compound & space group & system & method & remark & result \\
\hline
anatase titanium dioxide & - & chromium on the titanium site, net spin 1 μB at charge +1 and 2 μB at charge 0 & HISS & such barriers missed their lab check, and real ones can be far lower & classical capture barrier from the configuration-coordinate curves (electron capture at charge +1) 0.66 eV; Marcus capture barrier (electron capture at charge +1) 0.65 eV \\
β-Ga2O3 & C2/m & Be on Ga's site, on the Ga site with 4 O neighbours at a mean 1.84 Å, net spin 1 μB at charge 0 and 0 μB at charge -1 & HISS & such barriers missed their lab check, and real ones can be far lower & classical capture barrier from the configuration-coordinate curves (electron capture at charge 0) 0.54 eV; Marcus capture barrier (electron capture at charge 0) 0.44 eV \\
monoclinic hafnia & - & magnesium on the hafnium site complexed with an oxygen-site vacancy, on the O site with 3 Hf neighbours at a mean 2.08 Å, net spin 0 μB at charge +2 and 1 μB at charge +1 & hybrid DFT (HSE06) & one charge is never the lowest (negative U); the carrier changes its orbital on the way; one vibration describes it poorly; the host also self-traps holes; such barriers missed their lab check, and real ones can be far lower & classical capture barrier from the configuration-coordinate curves (hole capture at charge +1) 0.51 eV \\
beta-silicon nitride & - & carbon on the nitrogen site complexed with a hydrogen interstitial defect, on the N site with 3 Si neighbours at a mean 1.74 Å, net spin 1 μB at charge -1 and 0 μB at charge -2, in a metastable form at charge -1 & DD-r2SCAN & one charge is never the lowest (negative U); the pair isn't bound at some charges; one vibration describes it poorly; such barriers missed their lab check, and real ones can be far lower & classical capture barrier from the configuration-coordinate curves (electron capture at charge -1) 0.04 eV \\
rutile GeO2 & P42/mnm & Zn on Ge's site, net spin 3 μB at charge +1 and 2 μB at charge 0 & HISS & such barriers missed their lab check, and real ones can be far lower & classical capture barrier from the configuration-coordinate curves (hole capture at charge 0) 0.06 eV; Marcus capture barrier (hole capture at charge 0) 0.06 eV \\
bixbyite indium(III) oxide & - & fluorine interstitial defect, net spin 2 μB at charge +1 and 1 μB at charge 0 & DD-r2SCAN & the same atoms are lower as another defect; the host also self-traps holes; from an extrapolated curve; such barriers missed their lab check, and real ones can be far lower & classical capture barrier from the configuration-coordinate curves (hole capture at charge 0) 0.00 eV; Marcus capture barrier (hole capture at charge 0) 0.02 eV \\
cubic yttria & Ia-3, cubic & hafnium on the yttrium site, on the Y site with 6 O neighbours at a mean 2.28 Å, net spin 1 μB at charge 0 and 0 μB at charge -1, in a metastable form at charge -1 & hybrid DFT (HSE06) & a lower electronic state was found; such barriers missed their lab check, and real ones can be far lower & classical capture barrier from the configuration-coordinate curves (electron capture at charge 0) 0.18 eV; Marcus capture barrier (electron capture at charge 0) 0.17 eV \\
diamond-cubic Ge & Fd-3m & In on Ge's site next to In on Ge's site, net spin 1 μB at charge -1 and 0 μB at charge -2 & HISS & the pair isn't bound at some charges; such barriers missed their lab check, and real ones can be far lower & classical capture barrier from the configuration-coordinate curves (electron capture at charge -1) 0.03 eV; Marcus capture barrier (electron capture at charge -1) 0.03 eV; Marcus capture barrier (hole capture at charge -2) 0.46 eV \\
α-Al2O3 & R-3c & interstitial N, net spin 2 μB at charge +1 and 1 μB at charge 0 & DFT (r2SCAN) & the same atoms are lower as another defect; such barriers missed their lab check, and real ones can be far lower & classical capture barrier from the configuration-coordinate curves (hole capture at charge 0) 0.05 eV; Marcus capture barrier (hole capture at charge 0) 0.00 eV \\
alpha-quartz SiO2 & P3221 & P on Si's site next to a vacancy of Si, net spin 1 μB at charge 0 and 0 μB at charge -1, in a metastable form at charge 0 & HISS & the carrier changes its orbital on the way; from an extrapolated curve; such barriers missed their lab check, and real ones can be far lower & classical capture barrier from the configuration-coordinate curves (hole capture at charge -1) 0.16 eV \\
zinc-blende GaAs & F-43m & N on As's site next to a vacancy of As, net spin 0 μB at charge +1 and 1 μB at charge 0 & HISS & one charge is never the lowest (negative U); from an extrapolated curve; such barriers missed their lab check, and real ones can be far lower & classical capture barrier from the configuration-coordinate curves (electron capture at charge +1) 0.01 eV \\
silicon & - & substitutional gold dopant complexed with a substitutional germanium dopant, net spin 2 μB at charge +1 and 3 μB at charge 0 & DD-r2SCAN & the spin is unsure; the carrier changes its orbital on the way; from an extrapolated curve; such barriers missed their lab check, and real ones can be far lower & classical capture barrier from the configuration-coordinate curves (hole capture at charge 0) 0.05 eV \\
gallium nitride & - & germanium on the gallium site complexed with a nitrogen-site vacancy, net spin 0 μB at charge +2 and 1 μB at charge +1, in a metastable form at charge +1 & DFT (r2SCAN) & the pair isn't bound at some charges; from an extrapolated curve; such barriers missed their lab check, and real ones can be far lower & classical capture barrier from the configuration-coordinate curves (electron capture at charge +2) 0.00 eV \\
A-type lanthana & - & vanadium on the lanthanum site, net spin 2 μB at charge 0 and 3 μB at charge -1 & hybrid DFT (HSE06) & one vibration describes it poorly; the host also self-traps holes; such barriers missed their lab check, and real ones can be far lower & classical capture barrier from the configuration-coordinate curves (hole capture at charge -1) 2.00 eV \\
m-zirconium dioxide & - & gallium on the zirconium site, net spin 2 μB at charge +1 and 1 μB at charge 0, in a metastable form at charge 0 & DD-r2SCAN & the same atoms are lower as another defect; the host also self-traps holes; from an extrapolated curve; such barriers missed their lab check, and real ones can be far lower & classical capture barrier from the configuration-coordinate curves (hole capture at charge 0) 0.02 eV; Marcus capture barrier (hole capture at charge 0) 0.02 eV \\
HfZrO4 & Pc & Mg on Hf's site next to interstitial H, net spin 1 μB at charge 0 and 0 μB at charge -1, in a metastable form at charge 0 & HISS & one charge is never the lowest (negative U); the carrier changes its orbital on the way; such barriers missed their lab check, and real ones can be far lower & classical capture barrier from the configuration-coordinate curves (electron capture at charge 0) 1.91 eV; Marcus capture barrier (electron capture at charge 0) 2.24 eV \\